crystal & symmetry & case & functional & remark & result \\
\hline
SrCa$_2$Te$_3$ & P$\bar{3}$m1, trigonal & free holes & r²SCAN + SOC & - & Seebeck coefficient α for a doping density of 1e+21/cm³ at room temperature 23 uV/K \\
RhPSe & P2$_1$3, cubic & - & GW (G0W0@r²SCAN) & - & theoretical E$_g$ (direct) 1.93 eV; quasiparticle renormalization factor Z at the VBM 0.77; quasiparticle weight at the conduction band minimum 0.76; theoretical band gap with SOC 1.60 eV; theoretical SOC-corrected minimum direct gap 1.91 eV \\
Sc4AuC2S & P-6m2 & 197Au Mössbauer spectrum & r²SCAN & - & Au quadrupole splitting 0.39 mm/s; electric field gradient V$_{zz}$ at Au 3.64 ×10²¹ V/m²; quadrupole asymmetry parameter for gold 0.00 \\
LaAuSb2 & P4/nmm & - & MS2 & - & single-crystal elastic constant C11 123 GPa; single-crystal elastic constant C12 54.9 GPa; single-crystal elastic constant C13 54.8 GPa; single-crystal elastic constant C33 89.1 GPa; single-crystal elastic constant C66 47.8 GPa \\
ordered CoPtGe$_{0.5}$Si$_{0.5}$ & P4mm, tetragonal & - & r²SCAN + SOC & - & m$_{orb}$(Co) for M ∥ c 0.028 Bohr magnetons; m$_{orb}$(Si) for M ∥ c 0.003 Bohr magnetons; μ$_{orb}$ of Ge (spins ∥ a) 0.004 Bohr magnetons; μ$_{orb}$ of Si (spins ∥ a) 0.002 Bohr magnetons \\
PtAu2Zn3 & P4/mmm & 197Au Mössbauer spectrum & r²SCAN & - & Au quadrupole splitting 0.95 mm/s; electric field gradient V$_{zz}$ at Au 8.97 ×10²¹ V/m²; quadrupole asymmetry parameter for gold 0.00 \\
Rb$_4$CmF$_{10}$ & P$\bar{1}$, triclinic & - & r²SCAN shifted to the HSE06 gap & - & refractive index at 589 nm at 26° to the c axis 1.38; index of refraction at 51° to the a-axis for a wavelength of 589 nm 1.47; refractive index at 589 nm in a direction 33° from the b axis 2.01 \\
CaIrAl5 & P4/mmm & - & r²SCAN & - & highest NQR transition frequency for Ir 43.9 MHz \\
Ca$_5$Ge$_2$Sb & I4/mcm, tetragonal & - & r²SCAN & - & theoretical electronic band gap 0.33 eV \\
AlO$_{1.09}$N$_{0.27}$/SiGe gate stack & - & - & r²SCAN & a learned potential made the glass; this method failed its lab check & dielectric layer mass density 2.942 g/cc; gate dielectric optical permittivity ε$_{opt}$ 2.980 \\
Zr$_4$Au$_2$In$_5$ & P2/m, monoclinic & - & r²SCAN & - & electric field gradient V$_{zz}$ at Au 16.5 ×10²¹ V/m²; quadrupole asymmetry parameter for gold 0.65; modulus of the gold nuclear quadrupole coupling e²Qq/h 219 MHz; highest NQR transition frequency for Au 117 MHz \\
Y$_4$ZnPTe$_2$ & P2/m, monoclinic & - & r²SCAN+rVV10 & - & minimum yttrium–phosphorus bond distance d$_{min}$ 2.82 Å; minimum yttrium–zinc bond distance d$_{min}$ 2.88 Å; minimum yttrium–tellurium bond distance d$_{min}$ 3.07 Å \\